HSE06 run on NaAl2S3I (Cm) finished: calculated band gap = 3.40 eV
optB86b-vdW run on Ga7P6As (R3m) finished: calculated band gap = 1.31 eV
HISS+SOC run on LaZn3Si (I4mm), on the lattice of LaZn3Al finished: calculated band gap = 0.00 eV
HSE12s run on Pb2CdS2Se (P-3m1) finished: calculated band gap = 1.14 eV
HISS run on Fe-Co-Pd compound FeCo3Pd2 (P2/m) (remark: doubtful: the cell isn't fully relaxed) finished: calculated band gap = 0.00 eV
LC-ωPBE run on SnGeBi2Te5 (R3m) finished: calculated band gap = 3.41 eV
r²SCAN+SOC run on omega-elemental iron finished: calculated band gap = 0.00 eV; vs expt.: Fe (phase not stated): band gap 0 eV (a metal, no gap)
evGW0@r²SCAN run on Ge3Si (R3m) finished: calculated band gap = 1.00 eV